Mn8Co (I4/mmm) | r²SCAN | enthalpy of formation: -0.04 eV atom⁻¹
ThMg (203) surface (#129) | GGA-PBEsol | work function Φ: 3.70 eV
Hf4GaC3 (P63/mmc) | Meep, on r2SCAN | polarization extinction ratio (PER) of the wire grid at 365 nm: 25.5 dB | 365 nm transmittance as a wire-grid polarizer: 65 %
BaSbAs (#11) | r2SCAN, from the Fermi surface | direction-averaged plasma frequency: 2.77 eV
Ba3Lu4O9 (#155) | r²SCAN | enthalpy of formation: -3.48 eV atom⁻¹
Zr2CuSi4 (021) surface (#63) | r2SCAN+rVV10 | specific surface energy: 2.05 J/m²
Nb5Si2As (#140) | r²SCAN | average volume per atom: 16.2 Å³/atom
Y3CBi (Cmcm) | r²SCAN | bulk elastic modulus: 74 GPa
Tm3B5O12 (#53) | GGA-PBEsol (remark: 4f levels left out) | calculated smallest direct gap: 5.40 eV | calculated fundamental gap including spin–orbit effects: 5.31 eV
Ag5Au3S4 (P1) | HSE | calculated band gap: 1.87 eV
Sc5O6 (#12) | r²SCAN | net magnetic moment μ: 0.00 μ_B/atom
CaGe (010) surface (#63) | r2SCAN+rVV10 | work function Φ: 2.09 eV